Q: What does DFT-r2SCAN give for an O atom (bonded to 1 In, 1 Ga and 1 Zn at 1.84 to 2.11 Å) in underdense amorphous InGaZnO4 of density 5.24 g/cm³ (defect-free, quenched sample 1) (remark: such values missed their lab check; a learned potential made the glass)?
A: The ¹⁷O C_Q is 4.79 MHz and the η (EFG) is 0.08.

Task: estimate the optB88-vdW//rev-vdW-DF2 result for atomic O adsorbed on Ru/Si-terminated CsCl-type RuSi(110) precovered with 13.4 O per nm² (0.97 nm² cell) (remark: the same calculation in rev-vdW-DF2 missed its lab check on clean surfaces; the surface itself rearranges; the layer rearranges into a lower form than its reference; may include a further rebuilding of the surface).
Answer: E_f (vs. H2O(g), H2(g)) -0.52 eV and change in E_ads with respect to the pristine surface (positive = less strongly bound) -0.19 eV

Task: estimate the transition-state theory on optB88-vdW//r²SCAN+rVV10 result for the reaction Ru(tmm)(CO)3 → Ru(tmm)(CO)2* + CO* (Ru(tmm)(CO)3 = tricarbonyl(trimethylenemethane)ruthenium) at a full inhibitor layer of ethanol (bound by EtOH → C2H5O* + ½ H2; 4.7 per nm²), less one molecule per cell, on bare copper(111) (1.48 nm² cell, gas at 10 Pa) (remark: not checked against measurements; from a constrained structure, not a true saddle; the inhibitors move aside, over an unknown barrier; the product can fall back, so it assumes a further step that takes 1 s; the top may be a constrained point on the way into the layer; with estimated vibrations).
Answer: common logarithm of the net per-site reaction rate in s⁻¹ at 150 °C, competition from other reactions ignored -10.5, common logarithm of the net per-site reaction rate in s⁻¹ at 250 °C, competition from other reactions ignored -11.0 and common logarithm of the net per-site reaction rate in s⁻¹ at 350 °C, competition from other reactions ignored -11.3

Task: estimate the transition-state theory on RPBE with PBEsol's prefactor result for a lone rhodium adatom at a B step on Rh(111) whose edge has indium in every second site (remark: the same calculation in r2SCAN+rVV10 missed its lab check on barriers; the adatom is metastable, as it's lower once it enters or rearranges the surface; the added element's arrangement is assumed).
Answer: single-path hop rate of a step-attached adatom along the step foot at 25 °C 62 s⁻¹, single-path hop rate of a step-attached adatom along the step foot at 100 °C 8200 s⁻¹, single-path hop rate of a step-attached adatom along the step foot at 250 °C 2.1e+06 s⁻¹ and single-path hop rate of a step-attached adatom along the step foot at 400 °C 4.7e+07 s⁻¹

Task: estimate the scalar-relativistic r²SCAN result for a two-atom system of uncharged Si and Ar in free space (lowest electronic state found, spin-unrestricted).
Answer: N↑ − N↓ at 0.9 Å separation 2, N↑ − N↓ at 1 Å separation 2, N↑ − N↓ at 1.1 Å separation 2, N↑ − N↓ at 1.2 Å separation 2, N↑ − N↓ at 1.3 Å separation 2 and N↑ − N↓ at 1.4 Å separation 2

Task: estimate the HSE06 ΔSCF result for a Si atom (bonded to 1 O at 1.57 Å and 3 N at 1.67 to 1.89 Å; 2.5 Å from the defect's centre; 0.4 Å into the amorphous Si3N4 from the interface) at an O vacancy (charge +2; 1.4 Å into the amorphous SiO2 from the interface) in a stack of SiO2 on the Si3N4 substrate (remark: atoms' shifts narrowly missed their lab check; one small model of the interface; the frozen core made Si's shifts 12% too large in test molecules).
Answer: Si 2p core-electron binding energy shift (ΔCEBE), zeroed at the interior average of the amorphous Si3N4 film without the defect 1.94 eV

Q: What does ωB97X-D3(BJ) give for gaseous HfF4(AsH3)⁻ (doublet, anion of: (arsine)tetrafluorohafnium)?
A: The zero point energy (ZPE) is 0.784 eV.

Task: estimate the LAK on r²SCAN geometries result for an O atom (bonded to 1 In and 3 Zn; 3.28 Å from the defect) at an O vacancy holding one H (charge -1; as H on metal; the missing O was bonded to 1 In, 1 Ga and 1 Zn; nearest metals In at 2.0 Å, Zn at 2.1 Å, Ga at 2.6 Å, Ga at 3.2 Å and Zn at 3.5 Å) in amorphous In-Ga-Zn oxide (In:Ga:Zn = 1:2:1) (remark: such values missed their lab check; a learned potential made the glass; metals trap two of the electrons, and in HSE06 such forms are almost never as stable as charge +1; includes a lasting rearrangement of the glass).
Answer: ¹⁷O C_Q -1.50 MHz

Q: What does harmonic transition-state theory on RPBE//rev-vdW-DF2 give for the surface reaction CH3C(C)(CH3)NH2_ads → CH3C(C)(CH2)NH2_ads + H_ads on single-crystal Co(0001) (remark: the barrier may be too low, as DFT didn't follow the whole path)?
A: The base-10 logarithm of the forward reaction rate constant in s⁻¹ at 200 °C is -1.1, the base-10 logarithm of the forward reaction rate constant in s⁻¹ at 300 °C is 1.2, the base-10 logarithm of the forward reaction rate constant in s⁻¹ at 400 °C is 2.9 and the lg(k_rev/s⁻¹) at 300 °C, site-normalised, unit coverages is 6.4.

Q: What does ωB97M-V//r²SCAN+rVV10 give for the reaction O-SiH(NMe2)2* + H2O → O-SiH(NMe2)(OH)* + HNMe2 (co-reactant's ligand exchange; following O-H* + SiH(NMe2)3 → O-SiH(NMe2)2* + HNMe2; the grafted Si is bonded to one O of the surface) on low-cristobalite SiO2(101) with 4.9 single silanol groups per square nanometre (1.63 nm² cell) (remark: not checked against measurements; other bonds change too)?
A: The net reaction energy including product desorption, from separated reactants to separated products is -0.39 eV.

Q: What does ωB97M-V/SMD//B3LYP-D4 with no outer waters give for NCS⁻ binding to [Fe(H2O)6]³⁺ in water (giving [Fe(NCS)(H2O)5]²⁺ + H2O) (ligand, in any protonation state: thiocyanate) (remark: this method missed its lab check; the method's mean absolute error on like measurements is 8.1 log units)?
A: The lg K for complex formation at 25 °C is 10.8 and the standard reaction free energy ΔG° at 25 °C is -61.8 kJ mol⁻¹.

Task: estimate the DFT-HSE06 result for C_Ga in CuAu-ordered GaAlAs2 (space group P-4m2, no. 115) (an ordered alloy) (remark: this method missed its lab check).
Answer: trap level E_t − E_v (0/+1) 1.27 eV, donor ionization energy (0/+1) 0.57 eV, acceptor ionization energy (-1/0) 1.54 eV and trap depth E_c − E_t (-1/0) 0.30 eV

Task: estimate the CCSD(T)//PBE0-D3(BJ) result for the gas-phase reaction SiMe(NMe2)3 → Si(NMe2)3 + Me.
Answer: bond dissociation enthalpy at 298 K 385.3 kJ mol⁻¹

Q: What does PBEsol + Boltzmann transport with electron-phonon scattering give for 1H-CaAlSi (remark: the same calculation in r2SCAN missed its lab check on Hall coefficients for a constant mean free path; the phonons aren't converged)?
A: The ordinary Hall coefficient R_0 at 295 K in a weak field parallel to a (negative for electron-like carriers) is -0.154 ×10⁻¹⁰ m³/C, the initial slope dρ_H/dB of the ordinary Hall resistivity at 295 K for B ∥ c (negative if electron-like) is -3.57 ×10⁻¹⁰ m³/C, the ordinary ⟨R_H⟩ (295 K, B → 0, orientation average) is -1.29 ×10⁻¹⁰ m³/C and the phonon-limited Hall mobility at 295 K from direction-averaged transport coefficients is 1.8 cm²/Vs.

Task: estimate the r²SCAN ΔSCF on r²SCAN+rVV10 geometries result for an N atom (in C6H18N3Sn; bonded to 2 C and Sn) of reacted Sn(NMe2)4 (split into C6H18N3Sn (on Ti) and C2H6N (on Ti)) on clean TiN(100) (coverage 0.86 per nm²) (remark: not checked against measurements; other products may be lower; the hole is probably overscreened in this small cell; a charge-transfer final state, so the main line may lie higher).
Answer: N 1s core-electron binding energy shift (ΔCEBE) relative to N attached to 2 C and one Sn in gaseous TDMASn, corrected by adding the work function of the surface without adsorbates -2.14 eV and final-state (screening) part of the N 1s shift (relative to N bonded to 2 C and Sn in gaseous Sn(NMe2)4, after adding the adsorbate-free surface's work function) -1.42 eV

Task: estimate the ωB97X-D3(BJ) result for gas-phase silyl group transfer between Nb(CH3O)5 and Si2H6 producing Nb(CH3O)4(SiH3) and SiH3OCH3.
Answer: length of the reacting Nb–O bond in the first reactant 1.90 Å, Nb-O Mayer BO (reacting bond, reactant 1) 0.96, Hirshfeld partial charge on the Nb atom of the first reactant 1.00 e, length of the Si-Si bond of the second reactant that undergoes reaction 2.33 Å, MBO(Si–Si) for the reacting bond in the second reactant 0.95 and Hirshfeld atomic charge of Si at the reaction center in reactant 2 0.2 e

Q: What does rev-vdW-DF2 give for EtCpH on Ru(10-11) (EtCpH: 1-ethylcyclopentadiene) (remark: this method missed its lab check)?
A: The adsorption energy (negative values indicate binding) is -2.88 eV and the E_f (vs. CH4(g), H2(g)) is 4.23 eV.

Q: What does DD-PBE0 on r²SCAN+rVV10 geometries give for TiO2:Al (rutile, 2 Al_Ti + 1 V_O in 16 f.u.) (lowest arrangement found, (101) film clamped to the lattice of IrO2, space group Cm) (remark: not checked against measurements; the rutile cell can't hold a distortion that may lower it; functionals give different space groups; for one orientation of the dopants)?
A: The calculated energy gap is 3.3 eV.

Q: What does vdW-DF2 give for atomic S adsorbed on Ir(111), with a quarter layer of O in fcc hollows (2×2) (coverage 0.98 per nm²) (remark: not checked against measurements)?
A: The E_ads (negative for stable adsorption) is -3.90 eV.

Q: What does scalar-relativistic ωB97M-V give for an isolated pair of neutral Sr and Xe atoms (lowest electronic state found, relative to the separate atoms) (remark: not checked against measurements)?
A: The pair potential V(r) at r = 0.35 Å is 8085.9 eV, the pair potential V(r) at r = 0.4 Å is 5547.1 eV, the pair potential V(r) at r = 0.45 Å is 3960.1 eV, the pair potential V(r) at r = 0.5 Å is 2939.4 eV, the pair potential V(r) at r = 0.6 Å is 1718.2 eV and the pair potential V(r) at r = 0.7 Å is 1024.9 eV.

Task: estimate the DFT-HSE06 result for Pt_i in 4H-SiC (space group P63mc, no. 186) (in its lowest form at each charge) (remark: not checked against measurements).
Answer: change in defect formation energy at -1.5% volumetric strain under hydrostatic deformation, charge state +1, Fermi level at the VBM 465 meV, change in defect formation energy at +1.5% volumetric strain under hydrostatic deformation, charge state +1, Fermi level at the VBM -450 meV, E_form(ε_biax = -2%) − E_form(ε_biax = 0), (001) plane, q = +1, E_F = E_V 1361 meV, E_form(ε_biax = +2%) − E_form(ε_biax = 0), (001) plane, q = +1, E_F = E_V -1087 meV, change in defect formation energy at -1% strain under uniaxial stress along [100] for charge state +1, most favorable orientation, Fermi level at the VBM 261 meV and change in defect formation energy at +1% strain under uniaxial stress along [100] for charge state +1, most favorable orientation, Fermi level at the VBM -236 meV

Task: estimate the r²SCAN on r²SCAN+rVV10 geometries result for a surface Hf atom (bonded to 4 F and 4 O; 2.2 Å below the adsorbate-free surface's top heavy atom) beside intact adsorbed hexafluoroacetylacetone (enol) on fluorinated m-HfO2(-111) at a coverage of 18.3 F atoms nm⁻² (coverage 0.76 per nm²) (remark: the surface is metastable, as it has a lower form; a bond of the surface opens).
Answer: initial-state Bader charge of Hf (no core hole) 2.75 e and Bader charge on Hf in the core-hole state, including the charge of the hole 2.94 e

Task: estimate the r²SCAN+rVV10 result for ZrO2 (polar orthorhombic, No. 29) doped with Y and Nb on 6.25% and 6.25% of the cation sites respectively ((001) film at 0% biaxial strain, one quasi-random Zr28Y2Nb2O64 cell).
Answer: O effective coordination number 3.3 and average length of bonds to O 2.141 Å

Task: estimate the PBE0-D3(BJ)/SMD//B3LYP-D4 result for the aqueous-phase oxidation of GeF3-SnH3 (a model cluster for GeSn) with H2O2 at the Ge-Sn bond (3 further explicit waters, etchant at 1 mol/L, multistep oxidation) (remark: this method missed its lab check; the change with temperature is unreliable).
Answer: log10 of the reaction rate per bond in 1/s from the Eyring equation at 80 °C with 1 M etchant -1.8

Q: What does LC-ωPBE-D3(BJ)/SMD//B3LYP-D4 give for water-induced Nb–N bond breaking at an oxidized niobium nitride surface under aqueous conditions (cluster model: NbO(OH)2-NHNbO(OH)2) (3 further explicit waters, in pure water, hydrolysis) (remark: this method missed its lab check; includes the metal's uptake of water; the metal may hold too few waters; forms with a further bridge, which can be much lower, were left out)?
A: The relative Gibbs energy of the pre-reactive complex (25 °C, separated reactants as zero) is -64.4 kJ mol⁻¹, the transition-state Gibbs energy with respect to the separated reactants (Nb–N scission, 25 °C) is -31.4 kJ mol⁻¹ and the free energy of the product complex with respect to the isolated reactants at 25 °C is -111.8 kJ mol⁻¹.

Task: estimate the transition-state theory on r²SCAN on r²SCAN+rVV10 geometries result for one H2 molecule in organosilicate glass (SiCOH) with CH3/Si = 2/3 (Si27C18O45H54 model) (remark: not checked against measurements; the glass is a bond-switching model; uncertain by an order of magnitude or more; a real film may be far more permeable; in some cells the top is approximate, as no saddle converged).
Answer: log10 permeability in mol/(m s Pa) at 25 °C (dilute-gas limit, median of 5 cells) -15.8, log10 permeability in mol/(m s Pa) at 200 °C (dilute-gas limit, median of 5 cells) -14.5 and log10 permeability in mol/(m s Pa) at 400 °C (dilute-gas limit, median of 5 cells) -13.8

Q: What does rev-vdW-DF2 give for H loss from HN(CH3)2* to give N(CH3)2* and H* on the Si-terminated (210) facet of HfSi (axis convention b < c < a) (remark: not checked against measurements)?
A: The reaction energy for separately adsorbed reactants and products is 0.41 eV.

Task: estimate the PBEsol on r²SCAN+rVV10 geometries result for N in place of O at the 180° domain wall on (100) in polar orthorhombic (Pca21) Hf0.5Zr0.5O2 (with the tetragonal pattern reversed and the polar layers in register, cations ordered in planes that alternate along c, charge -1, defect at (0.25, 0.25, 0.25) of the non-polar parent's cell, 4-fold O site, one defect per 51 Å² of wall, wall moving with oxygen crossing the cation plane) (remark: not checked against measurements).
Answer: energy barrier for moving the defect-free domain wall over the same wall area 0.116 eV

Task: estimate the rev-vdW-DF2 result for SiH3/NbSi2(10-12) (Si-terminated) (remark: this method missed its lab check).
Answer: E_f (vs. SiH4(g), H2(g)) -0.91 eV

Q: What does PBEsol on HSE06 geometries give for the (C_Al–V_O) defect complex in α-Al2O3 (space group R-3c, no. 167) (charge 0, spin 1/2, about C1 symmetry, nucleus: Al with 5 O at 1.85 to 2.00 Å and 1 C at 2.23 Å, 2.23 Å from the atom with the most spin) (remark: this charge is never the stable one)?
A: The spin density integrated over the atom's Voronoi cell is 0.044 electrons.

Q: What does ωB97M-V/SMD//B3LYP-D4 give for the fourth transition state in the aqueous cleavage of the Si-N bond of Si(NH2)2F-NHSiH3 (a cluster model of silicon nitride) by water (helped by ethylenediamine) (3 further explicit waters, etchant at 1 mol/L, associative path; at this point: Si-N breaks)?
A: The WBI of the Si–N bond to the leaving group is 0.19, the partial charge on the central Si from IAO population analysis is 1.84 e and the IAO charge q(N) of the leaving atom is -0.99 e.

Q: What does r²SCAN+rVV10 give for the reaction Si-O + HF → Si-F + H-O of one molecule with one Si-O bond in amorphous organosilicate dielectric (SiCOH) containing one -CH3 group per silicon atom (simulated as Si22C22O33H66) (at one 1.64 Å bond picked for a low transition state, with the attacked Si bonded to 2 O and 2 C, and the leaving O to 2 Si at an angle of 137° to the bond, with the molecule beside it, before it reacts) (remark: the glass is a bond-switching model)?
A: The Si–O distance (attacked atom to leaving atom) is 1.67 Å, the distance between the attacked Si and the F of the molecule is 3.44 Å, the r(F_mol···H_transferred) is 0.97 Å and the r(leaving O···transferred H) is 1.58 Å.